Computed values

Crystal & Symmetry & Case & Functional & Remark & Result \\
\hline
the reaction MoH(Cp)* → Mo(Cp)* + H* on Si-terminated Mo3Si(110) & - & - & harmonic transition-state theory on RPBE//rev-vdW-DF2 & - & decadic logarithm of the forward rate coefficient in s⁻¹ at 200 °C 9.0; decadic logarithm of the forward rate coefficient in s⁻¹ at 300 °C 9.7; decadic logarithm of the forward rate coefficient in s⁻¹ at 400 °C 10.2; log10 of the reverse rate constant in s⁻¹ at 300 °C, per site at unit coverages 10.8 \\
monoclinic HfO2 & P21/c, no. 14 & F(i)–C(O), charge 0, spin 1/2, on the O site with 3 Hf at a mean 2.08 Å, about C1 symmetry, nucleus: O with 3 Hf at 2.02 to 2.11 Å, 2.69 Å from the atom with the most spin & PBEsol on HSE06 geometries & a lower, rearranged state exists & isotropic hyperfine parameter a for ¹⁷O -7.73 MHz; ¹⁷O axial hyperfine parameter b with A∥ = a + 2b -2.96 MHz; nuclear quadrupole coupling constant of ¹⁷O 1.01 MHz; integrated spin magnetization in the atom's Voronoi volume 0.019 electrons \\
Al2O3-covered, indium-terminated InP(001) & - & mean line of the regular Al atoms inside the amorphous Al2O3 in a stack & PBEsol on HSE06 geometries & one small model of the interface; the frozen core made Al's shifts 12% off in test molecules & standard deviation of the initial-state Al 2p core-level shift across atoms 0.31 eV \\
bare Mo(110) & - & surface Mo atom (bonded to 10 Mo, and to 2 C of the adsorbate; level with the adsorbate-free surface's top heavy atom) beside the adsorbed product of the step W(CO)6 → W(CO)5* + CO*, coverage 0.89 per nm² & PBEsol ΔSCF on r2SCAN+rVV10 geometries & its lab check passed, but had no case like this; the product may have lower forms & binding energy of the Mo 3d5/2 photoemission line (zero at the Fermi level, calibrated using one measured line) 227.57 eV; ΔEB(Mo 3d5/2) relative to the substrate line -0.32 eV \\
Au impurity at the Σ5 (310)[001] symmetric tilt grain boundary in face-centered cubic Cu & - & substituted for the most compressed Cu atom, one solute atom per 0.81 nm² of grain boundary & DFT (r2SCAN) & this method missed its lab check & solute segregation energy, referenced to a substitutional site in bulk Cu (negative values favour segregation) -0.19 eV \\
isolated system of one neutral molybdenum atom and one neutral lanthanum atom & - & lowest-energy state found, with respect to the isolated atoms & scalar-relativistic MP2 & not checked against measurements & interaction energy at a separation of 0.35 Å 8856.2 eV; interaction energy at a separation of 0.4 Å 6102.1 eV; interaction energy at a separation of 0.45 Å 4393.2 eV; interaction energy at a separation of 0.5 Å 3251.3 eV; interaction energy at a separation of 0.6 Å 1844.1 eV; interaction energy at a separation of 0.7 Å 1063.7 eV \\
gas-phase ion-pair dissociation e⁻ + NiCl2(NH3) → NiCl(NH3)⁺ + Cl⁻ + e⁻ & - & - & ωB97M-V//ωB97X-D3(BJ) & not checked against measurements; an electronic state is unsure & thermochemical reaction threshold ΔE(0 K) 7.53 eV \\
amorphous 1:3:6 indium-gallium-zinc oxide & - & Zn atom (bonded to 4 O; 3.32 Å from the defect) at interstitial H (charge -1; as a hydroxyl; nearest metals Zn at 2.4 Å, Zn at 2.4 Å, In at 2.6 Å, Zn at 2.7 Å and Zn at 2.7 Å) & LAK on r2SCAN geometries & such values missed their lab check; a learned potential made the glass; metals trap two of the electrons, and in HSE06 such forms are almost never as stable as charge +1 & ⁶⁷Zn C_Q -17.3 MHz \\
SiFI_ads → SiF_ads + I_ads on silicon-terminated tetragonal WSi2(112) & - & - & harmonic transition-state theory on rev-vdW-DF2 & this method missed its lab check on barriers; the surface itself rearranges; the saddle is mainly another motion than the bond's breaking & log10 of the reverse rate constant in s⁻¹ at 300 °C, per site at unit coverages 9.8 \\
an intermediate of the gas-phase ligand exchange Al(CH3CH(CH3)O)(CH3)2 + AlH3 → AlH(CH3CH(CH3)O)(CH3) + AlH2(CH3) & - & singlet, with both the old and the new bonds & ωB97X-D3(BJ) & - & interatomic distance R(Al-C) for the bond cleaved during the reaction 2.14 Å; Mayer bond order for the aluminum–carbon bond that undergoes cleavage in the reaction 0.57; interatomic distance R(Al-H) for the bond cleaved during the reaction 1.72 Å; Mayer bond order for the aluminum–hydrogen bond that undergoes cleavage in the reaction 0.49; Al–H separation for the bond created by the reaction 1.74 Å; Al-H Mayer bond order (bond formed by the reaction) 0.43 \\
bixbyite In2O3 & - & V(In) defect, In site type: 6 × O at mean 2.19 Å, spin polarization 2 μB at q = +1 and 1 μB at q = 0 & HISS + one-dimensional multiphonon theory with HSE06 coupling & the same atoms are lower as another defect; the host also self-traps holes; from an extrapolated curve; such values missed their lab check badly, and real capture can be far faster & direct multiphonon hole capture cross-section at 300 K, charge state 0 3e-15 cm² \\
orthorhombic Si2N2O & Cmc21, no. 36 & H(i) defect, lowest formation energy configuration for each q & hybrid DFT (HSE06) & not checked against measurements & lowest principal value of the force dipole tensor at defect charge q = -1, Fermi level at the top of the valence band (positive when it dilates the crystal) -0.2 eV; intermediate principal value of the elastic dipole tensor (positive = expansive) for charge state -1, Fermi level at the VBM 4.0 eV; largest elastic dipole eigenvalue at charge -1, Fermi energy at the valence-band maximum (positive if the lattice expands) 11.0 eV \\